First-principles data

Calculations on the gas-phase ligand exchange ScCl3 + Si(CH3)3(N(CH3)2) → Sc(N(CH3)2)Cl2 + SiCl(CH3)3 with ωB97X-D3(BJ) yield a length of the newly formed Sc–N bond in the first product of 1.93 angstrom, a Sc–N Mayer bond order in the first product (new bond) of 1.08, a charge on Sc in the first product from Hirshfeld population analysis of 0.68 e, a length of the newly formed Si–Cl bond in the second product of 2.08 angstrom, a Mayer bond order (MBO) of the newly formed Si–Cl bond in the second product of 1.09 and a Hirshfeld charge on Si in the second product of 0.39 e.